Calculated properties

According to HSE06, the (110) facet of tetragonal Al1 Cu2 Y3 in P4/mmm (7.3 Å thick film) (remark: doubtful: it includes the strain energy of another functional's geometry) has a surface energy γ of 1.2 J/m2. At the GFN1-xTB (tight binding) level, a neutral Pt vacancy (site 1 of 2) in HfPt4Se10 in P-3m1 (45-atom cell) shows a DOS near EF (about ±0.4 eV) of 0.385 states/eV per atom. At the PBEsol+DMFT level, Co5Ni in P-62m shows a theoretical E_gap of 0.0 eV. At the AM05 level, the (11-20) surface of MgZn2SSe2 in P3m1 (4.0 Å film) shows an IP of 5.8 eV. According to HISS, the (100) facet of monoclinic Co7 Ir1 Ni2 in C2/m (12.5 Å thick film) (remark: doubtful) has an electron work function of 4.2 eV. According to r2SCAN, an Al substitutional on Ga in trigonal Ga6 N1 Ta10 in P-31m (substitution level 1/12) has a cell length a of 7.685 angstrom, a lattice constant c of 5.231 angstrom, an avg. dopant–NN distance (12 neighbors) of 2.842 angstrom and a lattice volume change on a per-atom basis of 0.170 %. At the DD-r2SCANH level, a neutral As vacancy (site 3 of 4) in Ga2AlPAs2 in C2 (48-atom cell) shows a theoretical HOMO-LUMO gap of 0.849 eV, a total spin moment per cell of 1 μ_B and a maximum spin magnetic moment on a single atom of 0.183 μ_B. At the PET-OMat-S (machine-learned potential) level, the (100) facet of tetragonal As2 Np1 in P4/nmm (9.8 Å thick film) shows a surface energy γ of 1.2 J/m2. According to HSE06, orthorhombic Ag1 Al1 Ga1 Pd6 in Fmm2 has a DOS near EF (about ±0.4 eV) of 0.262 states/eV per atom and a ΔE_mix vs. Fmmm Pd6AgAl2 and Fmmm Pd6AgGa2 of -0.164 meV per atom. According to rMS-RPBEl, orthorhombic Al2 Ni4 Sc1 Ti1 in Amm2 has a DOS near EF (about ±0.4 eV) of 0.710 states/eV per atom. According to HSE03+SOC, the (11-20) surface of Ta2Mo2CN in P-3m1 (9.3 Å film) has a DOS near EF (about ±0.2 eV) of 0.475 states/eV per atom. According to r2SCAN, the (11-20) facet of rhombohedral Pd1 Pt1 Si4 in R-3m (6.1 Å thick film) has a surface energy γ of 1.1 J/m2. According to HSE03, a Sb substitutional on Ge (site 6 of 8) in monoclinic Ge2 Sn1 in Cm (substitution level 1/24) has a DOS near EF (about ±0.4 eV) of 0.161 states/eV per atom. At the PBEsol level, the (110) facet of tetragonal Co2 Mo2 W1 in I4mm (10.9 Å thick film) (remark: doubtful) shows a total magnetic moment per atom of 0.0 μB/atom. At the PET-OMat-S (machine-learned potential) level, the (100) facet of monoclinic Cu4 Ni3 in C2/m (5.4 Å thick film) shows a surface energy γ of 2.1 J/m2. At the PBEsol level, a neutral P-site vacancy (site 1 of 3) in trigonal ordered GaP0.75Sb0.25 in P3m1 (32-site supercell) (remark: doubtful: the moment doesn't fit the electron count, so bands are partly filled on this k-mesh) shows a total spin moment per cell of 0.556 μ_B and a maximum spin magnetic moment on a single atom of 0.076 μ_B.